{"compound": "BaI2", "space_group": "P-62m", "method": "PBEsol+D3(BJ)", "energy difference ΔE with respect to the Pnma phase [meV/atom]": -1.39}
{"compound": "cubic SrRuO3", "space_group": "Pm-3m", "method": "PET-OMat-S (machine-learned potential)", "energy difference ΔE with respect to the Pnma phase [meV/atom]": 40.56}
{"compound": "pyrite-type IrS2", "method": "rev-vdW-DF2", "remark": "doubtful: it includes the strain energy of another functional's geometry", "energy difference ΔE with respect to the Pnma phase [meV/atom]": 83.85}
{"compound": "HfSi", "space_group": "Fm-3m, no. 225", "method": "PBE", "remark": "doubtful: it includes the strain energy of another functional's geometry", "energy difference ΔE with respect to the Pnma phase [meV/atom]": 253.3}
{"compound": "IrSi", "space_group": "F-43m, no. 216", "method": "PBE", "remark": "doubtful: it includes the strain energy of another functional's geometry", "energy difference ΔE with respect to the Pnma phase [meV/atom]": 507.6}
{"compound": "HgO", "space_group": "F-43m, no. 216", "method": "PBE+D3(BJ)", "remark": "doubtful", "energy difference ΔE with respect to the Pnma phase [meV/atom]": 128.8}
{"compound": "Ca2SiO4", "space_group": "P6_3mc, no. 186", "method": "r²SCAN+rVV10", "remark": "doubtful: it includes the strain energy of another functional's geometry", "energy difference ΔE with respect to the Pnma phase [meV/atom]": 239.3}
{"compound": "FeB", "space_group": "Cmcm, no. 63", "method": "WC", "remark": "doubtful: it includes the strain energy of another functional's geometry", "energy difference ΔE with respect to the Pnma phase [meV/atom]": 2.42}
{"compound": "GeF2", "space_group": "P4_2/mnm, no. 136", "method": "LDA", "remark": "doubtful: it includes the strain energy of another functional's geometry", "energy difference ΔE with respect to the Pnma phase [meV/atom]": 122.7}
{"compound": "PtSi", "space_group": "F-43m, no. 216", "method": "LDA", "remark": "doubtful: it includes the strain energy of another functional's geometry", "energy difference ΔE with respect to the Pnma phase [meV/atom]": 372.6}
{"compound": "AgTe", "space_group": "Fm-3m", "method": "MACE-MPA-0 (machine-learned potential)", "energy difference ΔE with respect to the Pnma phase [meV/atom]": 35.73}
{"compound": "beta-SnSe", "space_group": "Cmcm", "method": "r²SCAN+rVV10", "energy difference ΔE with respect to the Pnma phase [meV/atom]": 13.07}
{"compound": "YAlO3", "space_group": "R-3c, no. 167", "method": "PBE", "energy difference ΔE with respect to the Pnma phase [meV/atom]": 29.51}
{"compound": "NiSi", "space_group": "Fm-3m, no. 225", "method": "LAK", "remark": "doubtful: it includes the strain energy of another functional's geometry", "energy difference ΔE with respect to the Pnma phase [meV/atom]": 602.1}
{"compound": "LiTaO3", "space_group": "P4/mbm, no. 127", "method": "PBEsol", "energy difference ΔE with respect to the Pnma phase [meV/atom]": -11.35}
{"compound": "TiSi", "space_group": "F-43m, no. 216", "method": "PBEsol", "energy difference ΔE with respect to the Pnma phase [meV/atom]": 1529}
{"compound": "ZrSi", "space_group": "P6_3/mmc, no. 194", "method": "PBEsol", "energy difference ΔE with respect to the Pnma phase [meV/atom]": 784.8}
{"compound": "BaSi2", "space_group": "P6/mmm, no. 191", "method": "PBE+D3(BJ)", "remark": "doubtful: it includes the strain energy of another functional's geometry", "energy difference ΔE with respect to the Pnma phase [meV/atom]": 10.24}
{"compound": "LiFePO4", "space_group": "I-4, no. 82", "method": "LDA+U", "remark": "doubtful: it includes the strain energy of another functional's geometry", "energy difference ΔE with respect to the Pnma phase [meV/atom]": 91.58}
{"compound": "cubic GeSe", "method": "PET-OMat-S (machine-learned potential)", "remark": "doubtful: it includes the strain energy of another functional's geometry", "energy difference ΔE with respect to the Pnma phase [meV/atom]": 22.79}
{"compound": "BiF3", "space_group": "Fm-3m", "system": "started as Fm-3m", "method": "SevenNet-0+D3(BJ) (machine-learned potential)", "energy difference ΔE with respect to the Pnma phase [meV/atom]": 230.2}
{"compound": "tetragonal SrSnO3", "method": "rigid-ion Morse (force field)", "energy difference ΔE with respect to the Pnma phase [meV/atom]": 0.95}
{"compound": "ThGa", "space_group": "Pm-3m, no. 221", "method": "PET-OMat-S (machine-learned potential)", "energy difference ΔE with respect to the Pnma phase [meV/atom]": 166.2}
{"compound": "NiGe", "space_group": "F-43m, no. 216", "method": "PBE", "remark": "doubtful: it includes the strain energy of another functional's geometry", "energy difference ΔE with respect to the Pnma phase [meV/atom]": 584.6}